| formula | symmetry | system | theory | remark | chlorine-35 hyperfine interaction principal value closest to zero [MHz] | ³⁵Cl principal hyperfine coupling constant of intermediate magnitude [MHz] | ³⁵Cl principal hyperfine coupling constant of largest magnitude [MHz] |
|---|---|---|---|---|---|---|---|
| 4H-SiC | P63mc | B on C's site next to Cl on C's site, 4H polytype, charge -1, spin 1/2, on the hexagonal site of C and the quasi-cubic site of C, about C1 symmetry, nucleus: Cl with 3 Si at 2.20 to 2.45 Å, part of the defect, 2.45 Å from the atom with the most spin | HSE06 | the isotropic part lacks core polarization; in a test radical the isotropic part was over 25% off the all-electron value | 39.3 | 39.5 | 47.0 |